| Crystal | Symmetry | System | Method | Remark | Result |
|---|---|---|---|---|---|
| baddeleyite-type HfO₂ | - | Ru_Hf, net spin 0 μB at charge -2 and 1 μB at charge -3 | DD-r2SCAN | a lower electronic state was found; one charge is never the lowest (negative U); the carrier changes its orbital on the way; one vibration describes it poorly; the host also self-traps holes; from an extrapolated curve; such barriers missed their lab check, and real ones can be far lower | classical capture barrier from the configuration-coordinate curves (hole capture at charge -3) 1.94 eV; Marcus capture barrier (hole capture at charge -3) 1.18 eV |
| gas-phase reaction Zn(iPr)2 + HF → Zn(iPr)F + C3H8 | - | - | PBE0-D3(BJ) | not checked against measurements; the barrier from the reactants' complex may be much higher | activation enthalpy at 298 K (one step, from separated reactants) 25.2 kJ/mol; activation entropy at 298 K and 1 bar (one step, from separated reactants) -135 J/(mol K) |
| H₂S on Si(100)-(2×1) bearing an OH–H pair on every dimer in the same-side (non-alternating) arrangement along the row | - | coverage 0.85 per nm², intact | RPA+rSE@PBEsol//r2SCAN+rVV10 | not checked against measurements | adsorption energy (negative if bound) -0.42 eV |
| slab model of the monoclinic ZrO₂ (111) surface (P21/c, free-standing, 5 cation layers) | - | with 2 H2O taken up on each face per 49 Å² cell | r2SCAN+rVV10 | not checked against measurements; sensitive to the arrangement of H; the k-mesh can miss a band edge | ionisation energy (mean of both faces) 6.84 eV; electron affinity (mean of both faces) 2.55 eV; calculated band gap (counting any surface states) 4.29 eV |
| reaction Al(Me-amd)(CH3)* → Al(Me-amd)* + CH3* on Al-terminated θ-CuAl2(001) precovered with 8.2 N per nm² | - | 1.46 nm² cell, Me-amd: N,N'-dimethylacetamidinate | RPBE//rev-vdW-DF2 | the surface itself rearranges; the saddle has no imaginary mode on a rigid slab; the search may have missed a lower arrangement of the layer; may include a further rebuilding of the surface | activation barrier from the adsorbed reactant 1.54 eV; reverse activation barrier from the separately adsorbed products 1.64 eV |
| tetragonal (P42/nmc) phase of Hf₀.₅Zr₀.₅O₂ doped with Sr on 3.12% of cation sites, with 1.56% of the O sites vacant for charge compensation | - | stress-free, one quasi-random Zr16Hf15SrO63 cell | r2SCAN+rVV10 | not checked against measurements; the tetragonal cell is distorted, and is tetragonal only on average; the atoms moved further after the cell was relaxed, which leaves some stress | Hill bulk modulus 181 GPa; Hill shear modulus 50 GPa |
| amorphous InGaZnO4 | - | Ga atom (bonded to 4 O; 3.33 Å from the defect) at interstitial H (charge -1; as H on metal; nearest metals Zn at 1.6 Å, Ga at 1.8 Å, Ga at 2.7 Å, In at 3.1 Å and Ga at 3.3 Å) | DFT-r2SCAN | not checked against measurements; a learned potential made the glass; usually not the lowest form at this charge; without the cell's charged background, about 0.2 eV higher per unit of positive charge; with the core hole its sign may differ | initial-state Ga 1s binding-energy shift (relative to its element's mean in the defect-free film) -0.27 eV; initial-state Ga 1s binding-energy shift (relative to the same atom without the defect) -0.01 eV |
| slab model of the monoclinic Hf₀.₅Zr₀.₅O₂ (001) surface (P21/c, free-standing, 6 cation layers) | - | Hf and Zr in alternate planes, with 1 H2O taken up on each face per 27 Å² cell | one-shot HSE06 on r2SCAN+rVV10 orbitals and geometries | not checked against measurements; sensitive to the arrangement of H; the k-mesh can miss a band edge | electron affinity (from the bulk band edge, face with the higher vacuum level) 2.35 eV; electron affinity (from the bulk band edge, face with the lower vacuum level) 2.25 eV |
| rutile TiO₂/SiO₂ (001) superlattice | - | 2 and 1 cation planes in turn, stress-free, space group P21/c, the ideal rutile cell's axes a ≤ b | DFT-PBEsol | the same calculation in r2SCAN+rVV10 missed its lab check; undoped rutile TiO2 comes out much too soft | soft-mode frequency along a 168 cm-1; soft-mode frequency along b 171 cm-1; soft-mode frequency along c 259 cm-1; soft-mode share of the ionic permittivity along a 0.46; soft-mode share of the ionic permittivity along b 0.34; soft-mode share of the ionic permittivity along c 0.87 |
| amorphous mixed oxide of indium, gallium and zinc in the atomic proportions 1:1:2 | - | Zn atom (bonded to 3 O; 3.09 Å from the defect) at an O vacancy holding one H (charge -1; as H on metal; the missing O was bonded to 1 In, 1 Ga and 2 Zn; nearest metals Zn at 2.1 Å, In at 2.3 Å, Zn at 2.3 Å, Ga at 2.5 Å and Ga at 3.4 Å) | LAK on r2SCAN geometries | such values missed their lab check; a learned potential made the glass; metals trap two of the electrons, and in HSE06 such forms are almost never as stable as charge +1; includes a lasting rearrangement of the glass | quadrupole coupling C_Q of ⁶⁷Zn 54.2 MHz |
| α-quartz SiO₂ | P3₂21 | vanadium atom occupying a silicon lattice site, in its lowest form at each charge | DFT-HSE06 | the supercell may bias an open shell's anisotropy; not checked against measurements | transition level above the valence band top at a hydrostatic volume change of -1.5% (0/-1) 4.885 eV; transition level above the valence band top at a hydrostatic volume change of +1.5% (0/-1) 4.851 eV; transition level above the valence band top at -2% biaxial strain in the (001) plane (0/-1) 4.901 eV; transition level above the valence band top at +2% biaxial strain in the (001) plane (0/-1) 4.818 eV; transition level above the valence band top at -1% strain under uniaxial stress along [100] in the most favourable orientation (0/-1) 4.868 eV; transition level above the valence band top at +1% strain under uniaxial stress along [100] in the most favourable orientation (0/-1) 4.843 eV |
| Gd-doped m-Hf₀.₅Zr₀.₅O₂ (P21/c), 12.5 cat% Gd, with 3.12% compensating O vacancies | - | stress-free, one quasi-random Hf14Zr14Gd4O62 cell | DFT (LDA) | not checked against measurements | mean optical permittivity 5.01 |
| bare Co(0001) | - | N atom (in C6H18N3Si; bonded to 2 C and Si, and to Co of the surface; one of 2 alike) of reacted SiH(NMe2)3 (split into C6H18N3Si (on Co) and H (on Co)), coverage 1.19 per nm² | r2SCAN+rVV10 | other products may be lower | bond length N-C 1.47 Å; bond length N-Si 1.82 Å; bond length N-Co (to the surface) 2.15 Å; height above the adsorbate-free surface's top heavy atom 2.3 Å |
| an extra O atom in amorphous TiN | - | mean over cells, no tunneling | PBEsol + harmonic transition-state theory on rescaled r2SCAN geometries and vibrations | not checked against measurements; a most stable site has a host atom moved to another place, and a lower one may have been missed; leaves out a cell with no converged saddle; for H in metallic glasses such barriers are mostly above the measured ones; a learned potential made the glass; may be off by several orders of magnitude | log10 of the diffusivity in m²/s (25 °C) -64.5; log10 of the diffusivity in m²/s (100 °C) -52.9; log10 of the diffusivity in m²/s (400 °C) -32.4 |
| surface reaction CH₂CC* + O* ⟶ CHCC* + OH* on the Ru(101̄1) slab | - | - | harmonic transition-state theory on r2SCAN+rVV10//rev-vdW-DF2 | the same calculation in rev-vdW-DF2 missed its lab check on barriers | log10 of the forward rate constant in s⁻¹ (200 °C, per site at unit coverages) -3.7; log10 of the forward rate constant in s⁻¹ (300 °C, per site at unit coverages) -0.7; log10 of the forward rate constant in s⁻¹ (400 °C, per site at unit coverages) 1.4; log10 of the backward rate constant in s⁻¹ (300 °C, per site at unit coverages) 1.1 |
| filled skutterudite LaOs₄Sb₁₂ | - | r2SCAN structure | HSE06 + Boltzmann transport with a constant mean free path | the same calculation in r2SCAN missed its lab check | apparent carrier density from the size of the mean Hall coefficient at 295 K 0.292 ×10²² cm⁻³; Hall mobility at 295 K per nm of mean free path 5.78 cm²/(V s) |
| rutile (TiO₂) | - | Cu_Ti, charge -2, spin 1/2, about C2h symmetry, nucleus: Cu with 6 O at 1.97 to 2.10 Å, part of the defect and with the most spin | DFT-HSE06 | transition-metal guests' couplings missed their lab check; much of the isotropic part may be the PAW potential's error; the orbital term is left out, and may be large | isotropic ⁶³Cu hyperfine coupling a -208 MHz |
| clean NiAl(110) surface | - | surface Al atom (bonded to 6 Ni and 2 Al, and to Cl of the adsorbate; 0.2 Å above the adsorbate-free surface's top heavy atom; one of 4 alike) beside intact adsorbed WCl5, coverage 1.08 per nm² | PBEsol ΔSCF on r2SCAN+rVV10 geometries | its lab check passed, but had no case like this | core-level Al 2p3/2 binding-energy shift (relative to the substrate's own line) 0.25 eV |
| amorphous GaZnO_x (Ga/Zn = 1/2) | - | Zn atom (bonded to 4 O at 1.94 to 2.04 Å), defect-free, quenched sample 1 | DFT-r2SCAN | such values missed their lab check; a learned potential made the glass | quadrupole coupling C_Q of ⁶⁷Zn 14.6 MHz; field-gradient asymmetry η 0.59 |
| m-phase (P21/c) HfO₂ containing 12.5 at.% Y on a cation basis and compensating V_O on 3.12% of the O sites, with Y successively filling adjacent cation planes parallel to (001) of the polar phase | - | stress-free, Hf28Y4O62 cell | r2SCAN+rVV10 | not checked against measurements | mean optical permittivity 4.47 |
| Dy-substituted polar orthorhombic Hf₀.₅Zr₀.₅O₂ with Dy on 12.5% of cation sites and 3.12% of the O sites vacant to compensate it | - | stress-free, one quasi-random Hf14Zr14Dy4O62 cell, single domain, axis 1 the long one and 3 along the polarization as counted from fluorite | r2SCAN+rVV10 | not checked against measurements | elastic constant C44 74 GPa; elastic constant C55 63 GPa; elastic constant C66 99 GPa |
| Mo self-diffusion along the Σ13 (431)[-111] symmetric tilt grain boundary in bcc Mo | - | - | DFT-PBEsol | the same calculation in r2SCAN missed its lab check | activation energy including any defect formation (along [-111]) 2.63 eV; activation energy including any defect formation (along [2-57]) 2.63 eV; activation energy in the easiest direction minus the bulk's -1.59 eV |
| a 6-layer stack of WS2 in AbA BcB AbA BcB AbA BcB stacking | - | sites lettered from the bottom, anions in capitals | optB86b-vdW | not checked against measurements | valence band maximum relative to the vacuum above -5.339 eV; conduction band minimum relative to the vacuum above -4.252 eV |
| surface reaction C₂H₄* + O* ⟶ CH₂CH* + OH* on the Ir(211) slab | - | - | harmonic transition-state theory on rev-vdW-DF2 | this method missed its lab check on barriers | log10 of the forward rate constant in s⁻¹ (200 °C, per site at unit coverages) -3.7; log10 of the forward rate constant in s⁻¹ (300 °C, per site at unit coverages) -0.7; log10 of the forward rate constant in s⁻¹ (400 °C, per site at unit coverages) 1.3; log10 of the backward rate constant in s⁻¹ (300 °C, per site at unit coverages) -1.3 |